DFT results

With PBEsol ΔSCF on r2SCAN geometries, we obtain for the Cl–H complex (Cl_C–Hᵢ) in 4H-SiC [P6₃mc] (4H polytype, charge +2, on the C site with 4 Si at 1.89 Å, atom: C with 4 Si at 1.83 to 1.90 Å, 3.2 Å from the defect) (remark: such values missed their lab check) a carbon 1s core-electron binding energy minus its value at the same site in the defect-free lattice of 0.98 eV and a C 1s core-level shift with respect to the site-averaged pristine bulk value of 0.95 eV.
With HSE06 ΔSCF on r2SCAN+rVV10 geometries, we obtain for a C atom (bonded to 3 H and Si; one of 6 alike) of intact adsorbed SiMe3(NHSiMe3) on clean (100) surface of silicon with p(2×2) ordering of buckled dimers (surface coverage 0.85 nm⁻²) (remark: not checked against measurements; at best metastable, as a reacted form is lower) a core-level C 1s binding-energy shift (relative to C bonded to 3 H and Si in gaseous SiMe3(NHSiMe3)) of -0.09 eV.